{"compound": "ordered PtTe₁.₅S₀.₅", "space_group": "P6₃mc", "method": "r2SCAN+rVV10", "mass per unit volume [g cm⁻³]": 9.42, "formation energy ΔEcp relative to the most competing phases [meV atom⁻¹]": 83, "crystal binding energy relative to isolated atoms [eV/atom]": 4.15, "electronic density of states at the Fermi level N(EF) [per eV per atom]": 0.40}
{"compound": "CaPd₉Hg₂", "space_group": "Fmmm", "method": "r2SCAN", "G-modulus [GPa]": 37, "elastic modulus [GPa]": 103}
{"compound": "Ga5V4O16(PO4)·H2O", "space_group": "P1", "method": "HSEsol", "calculated VBM–CBM gap [eV]": 5.30}
{"compound": "Ni16AlSi7O32", "space_group": "Cm", "method": "r2SCAN+U", "formation energy from the elements [eV/atom]": -2.02}
{"compound": "TiCdAl₂As₄", "space_group": "I-4", "system": "neutral vacancy on the Cd sublattice, Cd-rich", "method": "r2SCAN", "E_f [eV]": 3.25}
{"compound": "NaCu₃Hf₂O₆", "space_group": "C2/m", "method": "r2SCAN", "VB1–VB2 splitting at the VBM [eV]": 0.05}
{"compound": "NaBa₄Lu₂ScH₆O₆", "space_group": "P4nc", "method": "r2SCAN+U ΔSCF, scaled to measurement", "estimated lowest 4f→5d absorption energy of Ce³⁺ [eV]": 1.36}
{"compound": "PaOBr3", "space_group": "C2/m", "system": "(20-1) surface", "method": "r2SCAN+rVV10", "surface energy γ [J/m²]": 0.10}
{"compound": "Zn4Te3Se", "space_group": "P-43m", "system": "Li on Zn's site", "method": "a hydrogen-like model (on r2SCAN+rVV10's band mass)", "remark": "a hydrogen-like estimate", "depth of the deepest CTL from the closest band edge [eV]": 0.08, "dopant acceptor ionization energy EA − EV [eV]": 0.08}
{"compound": "Be₃Nb₂N₄", "space_group": "P6₃/mmc", "method": "HSE06", "calculated VBM–CBM gap [eV]": 1.58}
{"compound": "Cs3Ba2Ca8Ge4As2", "space_group": "I4/mmm", "method": "r2SCAN+rVV10", "mass per unit volume [g cm⁻³]": 3.48, "formation energy ΔEcp relative to the most competing phases [meV atom⁻¹]": 38, "crystal binding energy relative to isolated atoms [eV/atom]": 3.23, "electronic density of states at the Fermi level N(EF) [per eV per atom]": 0.06}
{"compound": "Li₁₂Mg₅Zn₄S₁₅", "space_group": "Imm2", "method": "r2SCAN", "atomic volume [A^3/atom]": 18.2}
{"compound": "CuBeGaSe3", "space_group": "Cc", "system": "(110) surface", "method": "r2SCAN+rVV10", "surface energy γ [J/m²]": 0.69}
{"compound": "TiNb₂Se₆", "space_group": "P-3m1", "method": "r2SCAN+rVV10", "remark": "the magnetic order is undecided", "highest magnetic moment on any atom [μ_B]": 0.53, "magnetic polarization J [T]": 0.10, "unsigned degree of spin polarisation at EF [%]": 63, "energy advantage of parallel spin alignment over the best alternative arrangement [meV per magnetic atom]": 1}
{"compound": "NaTl₂CrF₆", "space_group": "Fm-3m", "method": "r2SCAN+U", "area-weighted mean surface energy from the Wulff construction [J/m²]": 0.40, "relative area of the most exposed facet family in the Wulff construction [%]": 62, "equilibrium crystal shape (ECS) flatness": 1, "elongation of the equilibrium morphology": 1, "degree of sphericity of the equilibrium crystal habit": 0.95, "nanoparticle formation energy (size 5 nm) [eV/atom]": -2.635}
{"compound": "KSr₂VO₅", "space_group": "I4/mcm", "method": "r2SCAN", "mass per unit volume [g cm⁻³]": 4.12, "formation energy ΔEcp relative to the most competing phases [meV atom⁻¹]": 93, "crystal binding energy relative to isolated atoms [eV/atom]": 5.40}
{"compound": "Ca2MnSnO6", "space_group": "P21/c", "method": "r2SCAN+U", "calculated min. direct gap [eV]": 2.00}
{"compound": "La₃AsSe₃", "space_group": "R3c", "method": "r2SCAN", "B0 [GPa]": 65}
{"compound": "In₆Al₂₉P₃₆H₃", "space_group": "P3m1", "method": "r2SCAN", "G-modulus [GPa]": 44, "elastic modulus [GPa]": 113}
{"compound": "RuSiAsP", "space_group": "Pnma", "method": "PBEsol", "B0 [GPa]": 159}
{"compound": "CoGeTeO6", "space_group": "P312", "method": "r2SCAN", "calculated min. direct gap [eV]": 1.55}
{"compound": "MgMoN2", "space_group": "P63/mmc", "method": "HSEsol", "net magnetization [μB per atom]": 0.00}
{"compound": "HfZrN2IBr", "space_group": "P2", "system": "C on N's site", "method": "the study of a defect (r2SCAN+rVV10, along one configuration coordinate)", "HR factor of the defect": 4.8, "RT width of the acceptor PL band [eV]": 0.33}
{"compound": "Ti₄PbC₃", "space_group": "R-3m", "method": "r2SCAN", "G-modulus [GPa]": 98, "elastic modulus [GPa]": 247}